Computed values

- single Ta atom on freestanding pristine monolayer InSe, adatom at its binding site: r2SCAN+rVV10 (remark: the atom pulls one of the sheet's from its place) QTAIM charge of Ta 1.19 e, Ta magnetic moment (Hirshfeld) 0.56 Bohr magnetons, N↑ − N↓ 1 Bohr magnetons, minimum Ta–Se distance 2.28 angstrom, minimum Ta–In distance 2.78 angstrom